The boron-vacancy pair (B_Si–V_N) in beta-Si3N4 (charge +1, spin 1/2, on the N site with 3 Si at a mean 1.73 Å, about Cs symmetry, nucleus: N with 3 Si at 1.69 to 1.75 Å, 1.69 Å from the atom with the most spin) was studied in r2SCAN on HSE06 geometries (remark: this charge is never the stable one; in a test radical the isotropic part was over 25% off the all-electron value), where its ¹⁴N isotropic hyperfine coupling constant equals 23.5 MHz and its dipolar hyperfine coupling T of ¹⁴N (A∥ = A_iso + 2T) equals 4.29 MHz.

Within hybrid DFT (HSE06), cobalt in an interstitial position in GaN (charge +1, spin 1, about C3v symmetry, nucleus: N with 4 Ga at 1.94 to 1.96 Å, 5.55 Å from the atom with the most spin, mean of 3 alike) is found to have a ¹⁴N isotropic hyperfine coupling constant of 0.52 MHz, a dipolar hyperfine coupling T of ¹⁴N (A∥ = A_iso + 2T) of 0.09 MHz, a quadrupolar coupling constant C_Q for nitrogen-14 of 0.07 MHz, a net unpaired spin inside the atomic Voronoi polyhedron of 0.003 electrons and a l = 1 component of the spin population in the atom's PAW sphere of 0.002 electrons.

An aluminum antisite on the nitrogen site in AlN (charge +1, spin 3/2, about C3v symmetry, nucleus: N with 4 Al at 1.86 to 1.91 Å, 3.19 Å from the atom with the most spin, mean of 6 alike) was studied in DD-PBE0 on HSE06 geometries, where its ¹⁴N isotropic hyperfine coupling constant equals 5.26 MHz, its dipolar hyperfine coupling T of ¹⁴N (A∥ = A_iso + 2T) equals 1.05 MHz and its net unpaired spin inside the atomic Voronoi polyhedron equals 0.061 electrons.

Within hybrid DFT (HSE06), the nitrogen-vacancy pair (N_O–V_O) in sinoite (Si2N2O) (charge +2, spin 1/2, about Cs symmetry, nucleus: N with 2 Si at 1.68 Å, part of the defect and with the most spin) is found to have a ¹⁴N isotropic hyperfine coupling constant of 26.7 MHz, a dipolar hyperfine coupling T of ¹⁴N (A∥ = A_iso + 2T) of 37.6 MHz, a quadrupolar coupling constant C_Q for nitrogen-14 of 5.45 MHz, an asymmetry parameter of the electric-field-gradient (EFG) tensor of 0.56, a net unpaired spin inside the atomic Voronoi polyhedron of 0.817 electrons and a s-orbital spin population in the atom's PAW sphere of 0.020 electrons.